First-principles data

Mn3 Pt1 Ti4 in Pmmm
functional: r²SCAN
interband ε2 (3 eV): 24
interband ε2 (5 eV): 10

Ni3PdAl4 in P4/mmm
functional: r²SCAN
interband ε2 (0.5 eV): 18
interband ε2 (0.75 eV): 4.9
interband ε2 (1 eV): 2.1
interband ε2 (1.25 eV): 2.5
interband ε2 (1.5 eV): 3.7
interband ε2 (2 eV): 4.9

In2 Ni2 Zn1 in P3̄m1
functional: r²SCAN
interband ε2 (0.5 eV): 32
interband ε2 (0.75 eV): 13
interband ε2 (1 eV): 11
interband ε2 (1.25 eV): 18
interband ε2 (1.5 eV): 14
interband ε2 (2 eV): 15

Au1 Pd3 Zn8 in C2/m
functional: r²SCAN
interband ε2 (0.5 eV): 44
interband ε2 (0.75 eV): 22
interband ε2 (1 eV): 13
interband ε2 (1.25 eV): 9.7
interband ε2 (1.5 eV): 9.0
interband ε2 (2 eV): 8.7

Ga12 Mg6 Rh1 in R3̄
functional: r²SCAN
interband ε2 (0.5 eV): 214
interband ε2 (0.75 eV): 132
interband ε2 (1 eV): 75
interband ε2 (1.25 eV): 53
interband ε2 (1.5 eV): 41
interband ε2 (2 eV): 29

Bi1 C1 Y3 in P4/mbm
functional: r²SCAN
interband ε2 (3 eV): 8.8
interband ε2 (5 eV): 8.0

Ba1 Bi1 O3 in R3̄
functional: r²SCAN
interband ε2 (0.5 eV): 17
interband ε2 (0.75 eV): 8.6
interband ε2 (1 eV): 1.7
interband ε2 (1.25 eV): 0.52
interband ε2 (1.5 eV): 0.23
interband ε2 (2 eV): 0.04

Ca2 Cu1 Ga3 Pt4 in P4̄m2
functional: r²SCAN
interband ε2 (0.5 eV): 95
interband ε2 (0.75 eV): 52
interband ε2 (1 eV): 37
interband ε2 (1.25 eV): 31
interband ε2 (1.5 eV): 26
interband ε2 (2 eV): 17